Calculated properties

## MgTl2SiSe4 in I-42m
SCAN results
volume: 26.7 Å³ per atom

## Pt2Mo-type MoNi2
vdW-DF-C09 results
volume: 12.0 Å³ per atom

## ordered In0.25Ga0.25Al0.5N in #121, ε_biax = -2.4% in the (001) plane
r2SCAN results
volume: 11.6 Å³ per atom

## LaRu2Zn2C in #123
PET-OMAD-S (machine-learned potential) results
volume: 15.4 Å³ per atom